| Compound | Case | Functional | Remark | Shortest Zr-O bond distance [angstrom] | Longest Zr–O bond [angstrom] | Zr–N(ads) bond length [angstrom] |
|---|---|---|---|---|---|---|
| hydroxylated monoclinic ZrO2(-111), with 4.5 bridging OH per nm² | surface Zr atom (bonded to 6 O, and to N of the adsorbate; 1.2 Å below the adsorbate-free surface's top heavy atom) beside the adsorbed product of the step O-Zr(NEtMe)3* + H2O → O-Zr(NEtMe)2(OH)* + HNEtMe (earlier: Zr(NEtMe)4 binds at O-H and loses NEtMe as HNEtMe), coverage 0.75 per nm² | r²SCAN+rVV10 | the product may have lower forms | 2.08 | 2.24 | 2.45 |